Computed values

Q: What does r2SCAN give for RuGd2Ge2 (space group C2/m)?
A: The magnetization M is 2.98 Bohr magnetons per atom.